- PdNi5 (Cmmm): GGA-PBEsol incompressibility 222 GPa
- CuNiGe₃O₈ (Cm): PET-OMat-S (machine-learned potential) incompressibility 138 GPa
- WNbAs₂P₂ (Cm): GGA-PBEsol incompressibility 166 GPa
- Mo₃Ni (Pm3̄n): HSE06 incompressibility 276 GPa
- YGaSe2 (R-3m): GGA-PBEsol incompressibility 43 GPa
- TaNbW8Mo2 (P-1): GGA-PBEsol incompressibility 294 GPa
- LiSc₂NbO₆ (R3): r²SCAN incompressibility 114 GPa
- Pt₂SnSiS₂ (P2₁): PET-MAD-S 1.6 (machine-learned potential) incompressibility 128 GPa